First-principles data

1. Sr3Ga4Sn2 (space group C2/m): r2SCAN bulk modulus 45 GPa
2. Cs2Rb2CdSb2 (space group R-3m): r²SCAN+rVV10 field gradient Vzz (Cs) 0.55 ×10²¹ V/m², field gradient's asymmetry (Cs) 0.00, quadrupole coupling size (Cs) 0.045 MHz, highest NQR line (Cs) 0.010 MHz, field gradient Vzz (Rb) 5.85 ×10²¹ V/m², field gradient's asymmetry (Rb) 0.00